First-principles data

Compound	Space group	System	Method	Remark	Result
In2PSb	P-1	As substituting for P (6-fold site), 1 in 9	OFR2	doubtful: it includes the strain energy of another functional's geometry	substitution energy -0.1 eV
SbNO	Cc	-	DFT (r2SCAN)	-	lattice constant a 7.794 Å; lattice constant b 7.839 Å; lattice constant c 5.265 Å; density 4.175 g/cm³; mean distance to the nearest neighbour 1.937 Å; mean distance from Sb to its 4 nearest neighbours 1.940 Å
AlIrMn2	F-43m	(110) surface plane, t_film = 8.3 Å	DFT-LDA	-	density of states within about 0.2 eV of the Fermi level 1.041 states/eV per atom; spin polarisation near the Fermi level -38.81 %; largest spin moment on one atom 3.966 μB
HfTa4C5	I4/m	(110) surface, 10.0 Å film	DFT-LDA	-	work function 3.9 eV
orthorhombic CdCu2GeSe4	-	(010) surface plane, t_film = 13.7 Å	PBEsol+D3(BJ)	doubtful: it includes the strain energy of another functional's geometry	surface energy 0.8 J/m²
AuPdCa2	P4/mmm	point defect H_i^0, periodic cell with 32 atoms	TM	-	density of states within about 0.4 eV of the Fermi level 0.475 states/eV per atom
MnTa2S4Se2	P3m1	V substituting for Ta (site 1 of 2), 1 in 8	rVV10	not the ground state	substitution energy 0.5 eV
Tl3Rb6As2P	C2	-	DFT (PBEsol)	doubtful: the gap is so narrow that the bands may be inverted	electron effective mass 0.38 electron masses
HfCu2Se2Te	C2/m	(110) surface plane, t_film = 3.8 Å	PET-OMat-S (machine-learned potential)	-	surface energy 0.3 J/m²
Ba2GeO4	P21/m	-	rigid-ion Morse (force field)	-	highest zone-centre vibration of the computed cell 864.5 cm⁻¹
SnAg2Au	I-4m2	-	MACE-MPA-0 (machine-learned potential)	-	formation energy -0.1 eV per atom
SnRu2Er	I4/mmm	-	DFT (r2SCAN)	-	magnetic moment 0.8 μB per atom